DFT results

Q: What does HSEsol give for WIr7 (#225)?
A: The bulk modulus B is 419 GPa.

Task: estimate the r2SCAN result for Ga6N2P2BiSb (#1).
Answer: bulk modulus B 83 GPa

Q: What does PBEsol give for CdAlPS (#160)?
A: The bulk modulus B is 74 GPa.

Task: estimate the r2SCAN result for Sr2Co3Ge (#166) (remark: doubtful: it relaxed to a cell whose proportions differ from the given one's by over 8%).
Answer: bulk modulus B 60 GPa

Q: What does PET-MAD-S 1.6 (machine-learned potential) give for Sc2Au2CuZnAl2 (#115)?
A: The bulk modulus B is 104 GPa.

Task: estimate the PET-MAD-S 1.6 (machine-learned potential) result for LiInF4 (Cmmm).
Answer: bulk modulus B 67 GPa

Task: estimate the PBEsol result for Ti5Al2 (#12).
Answer: bulk modulus B 118 GPa

Q: What does PET-OMat-S+D3(BJ) (machine-learned potential) give for BaGaAlTe4 (#125)?
A: The bulk modulus B is 24 GPa.

Task: estimate the PBEsol result for B2NP (#31).
Answer: bulk modulus B 228 GPa

Q: What does HSE06 give for Y3Sc2InN6 (#12)?
A: The bulk modulus B is 183 GPa.

Q: What does MACE-MPA-0 (machine-learned potential) give for RbScZnBr6 (#149)?
A: The bulk modulus B is 13 GPa.

Task: estimate the PBEsol result for ordered Sc0.25Ga0.25Al0.5N (#25).
Answer: bulk modulus B 181 GPa

Task: estimate the PBEsol result for Ba3OSe2 (#164).
Answer: bulk modulus B 47 GPa

Q: What does HSE06 give for CoInSb (F-43m)?
A: The bulk modulus B is 102 GPa.

Task: estimate the HSE06 result for Rh3CuIn4 (#123).
Answer: bulk modulus B 144 GPa

Q: What does PBEsol give for AlCo6P4 (#187)?
A: The bulk modulus B is 237 GPa.

Task: estimate the PBEsol result for Sc2HfIr2 (#164).
Answer: bulk modulus B 146 GPa

Q: What does optPBE-vdW give for ScNbRh4 (#216)?
A: The bulk modulus B is 200 GPa.

Q: What does SevenNet-0 (machine-learned potential) give for CaTi2Ir3 (P4/mmm)?
A: The bulk modulus B is 142 GPa.

Task: estimate the PET-MAD-S 1.6 (machine-learned potential) result for ordered AlP0.8Sb0.2 (#82).
Answer: bulk modulus B 71 GPa

Task: estimate the PET-OMat-S (machine-learned potential) result for Pt4ZnGe2 (P4/mmm).
Answer: bulk modulus B 162 GPa

Q: What does PET-OMAD-S (machine-learned potential) give for Cu3VS2Te2 (#35)?
A: The bulk modulus B is 41 GPa.

Q: What does SOGGA11 give for ScSbSe (#139)?
A: The bulk modulus B is 75 GPa.

Q: What does MACE-MPA-0 (machine-learned potential) give for ordered Mg0.75Cd0.25O (#12)?
A: The bulk modulus B is 138 GPa.